Computed values

[DFT (r2SCAN)] LuRu₃B₂ in No. 191: formation energy = -0.51 eV/atom